First-principles data

Crystal; Symmetry; Theory; Result
YIrB4; Cmmm; r²SCAN; "states at Fermi level with spin-orbit coupling 0.17 per eV per atom; cohesive energy with spin-orbit coupling 6.52 eV/atom"
CsLiZnTe2; I-4m2; r2SCAN + SOC; "valence split off energy 0.84 eV; valence spin splitting 0.00 meV; valence spin splitting coefficient α 0.06 eV Å; conduction spin splitting 0.00 meV; conduction spin splitting coefficient α 0.22 eV Å"
La4Sn3; I-43d; r²SCAN; energy of formation -0.93 eV/atom
GaCa₂Ge₃; Fmmm; r²SCAN; "field gradient Vzz (Ga) -4.35 ×10²¹ V/m²; field gradient's asymmetry (Ga) 0.07; quadrupole coupling size (Ga) 18.0 MHz; highest NQR line (Ga) 9.01 MHz"
C₂₂H₃₂N₂O₅; P1; r2SCAN+rVV10; hole mass (along a) 2.2 m_e
LiZrCoSn; F-43m; r2SCAN shifted to the HSE06 gap; "refractive index at long wavelengths 4.19; electronic permittivity 17.5; refractive index at 589 nm 6.07; onset of direct absorption at 1 per μm 2.19 eV; calculated onset above band gap 0.68 eV; onset of direct absorption at 10 per μm 2.23 eV"
Zr₆N; P3̄1m; r²SCAN; "quadrupole coupling size (N) 0.173 MHz; highest NQR line (N) 0.130 MHz"
PaNi₂CaO₆; P2₁; r2SCAN+U; volume 12.7 Å³/atom